First-principles data

Q: What does HSE06 hybrid DFT give for the zirconium-fluorine pair (Zr_Hf–F_O) in monoclinic hafnium oxide (P21/c) (charge 0, spin 1/2, on the O site with 3 Hf at a mean 2.08 Å, about C1 symmetry, nucleus: Hf with 7 O at 2.05 to 2.28 Å, 3.57 Å from the atom with the most spin)?
A: The integrated spin magnetization in the atom's Voronoi volume is 0.011 electrons and the d-projected spin magnetization within the atom's PAW sphere is 0.010 electrons.